Crystal; Space group; Case; Method; Remark; Isotropic ⁹¹Zr hyperfine coupling a [MHz]
monoclinic ZrO2; -; C(O)–Mg(Zr) center, charge +1, spin 1/2, on the O site with 3 Zr at a mean 2.09 Å, about C1 symmetry, nucleus: Zr with 6 O at 2.02 to 2.33 Å and 1 C at 2.36 Å, 2.36 Å from the atom with the most spin; r2SCAN on HSE06 geometries; "this charge is never the stable one; the isotropic part is numerically unsure by about 3 MHz; the isotropic part lacks core polarization; in a test radical the isotropic part was over 25% off the all-electron value"; -3.13
ordered Hf0.5Zr0.5O2; Pc, #7; Al(Zr)–C(O) center, polar orthorhombic phase, Hf and Zr in alternate (001) planes, charge 0, spin 1/2, on the O site with 1 Hf and 2 Zr at a mean 2.11 Å, about C1 symmetry, nucleus: Zr with 7 O at 2.11 to 2.29 Å, 3.09 Å from the atom with the most spin; hybrid DFT (HSE06); "the isotropic part is numerically unsure by about 3 MHz; the isotropic part lacks core polarization"; -11.2